Computed values

pristine Ir(111), surface Ir atom (bonded to 9 Ir, and to Zn of the adsorbate; level with the adsorbate-free surface's top heavy atom; one of 3 alike) beside reacted ZnMe2 (split into CH3Zn (on Ir) and CH3 (on Ir)), adsorbed at an areal density of 0.98/nm²
functional: r²SCAN ΔSCF on r²SCAN+rVV10 geometries
remark: its lab check passed, but had no case like this; other products may be lower
core-level Ir 4f7/2 binding energy (from the Fermi level, calibrated to one measured line): 60.29 eV
core-level Ir 4f7/2 binding-energy shift (relative to the substrate's own line): -0.52 eV
initial-state part of the Ir 4f7/2 shift (relative to the substrate's own line): -0.53 eV
final-state (screening) part of the Ir 4f7/2 shift (relative to the substrate's own line): 0.01 eV